Calculations on LaI2Cl (Cmcm) (compare: mixture) with DFT (LDA) yield a V_LDA of 40.00 Å^3/atom and a LDA-calculated formation enthalpy ΔHf at 0 K of -1.911 eV atom⁻¹.
Calculations on Th7Co4Ge2Si7 (Pm) (compare: mixture) with DFT (LDA) yield a V_LDA of 19.56 Å^3/atom, a LDA-calculated formation enthalpy ΔHf at 0 K of -0.783 eV atom⁻¹ and a largest atomic magnetic moment in the local density approximation of 0.00 μ_B.